| compound | space group | system | functional | result | measured |
|---|---|---|---|---|---|
| VZrC | P21/m, #11 | - | r2SCAN+SOC | theoretical VBM–CBM gap 0.00 eV | - |
| antimonselite (antimony selenide) | - | under biaxial strain of -1% in the (010) plane | GW (G₀W₀@HSE06) | theoretical VBM–CBM gap 1.40 eV | unstrained Sb2Se3 (orthorhombic, Pnma): band gap = 1.2 eV (0 K, approximate) |
| ordered YAl0.75Ga0.25O3 | P-1, #2 | - | PBEsol | longitudinal wave velocity of the polycrystalline aggregate 7.863 km/s; aggregate shear-wave velocity V_S 4.409 km/s; Debye temperature Θ_D from the average sound velocity 670.7 K | - |
| ordered Mg0.5Cd0.25Hg0.25Se | I-4, #82 | - | HISS+SOC | B_0 53 GPa | - |